When hafnium digermanide (I4/mmm, No. 139) is calculated with PET-OMat-S (machine-learned potential), the energy per atom referenced to the Cmcm structure is 235.0 meV atom⁻¹.